{"formula": "shorted metal-ferroelectric-metal structure of Pca2_1 HfO2(001) with Ti-terminated TiB2(0001) as top and bottom electrodes", "case": "single-domain film of 8 cation layers, sharp interfaces, TiB2 (AlB2 structure) strained to the film lattice, P relative to cubic fluorite", "xc": "TASK on r2SCAN+rVV10 geometries", "remark": "the same calculation in HSE06 missed its lab check", "n-type SBH (polarization away from the interface) [eV]": 1.42, "Schottky barrier for electrons ΦBn (P toward the contact) [eV]": 0.82, "depth of the valence-band maximum below the electrode Fermi level (P away from the interface) [eV]": 4.38, "hole SBH at the interface on the head side of the polarization vector [eV]": 4.99}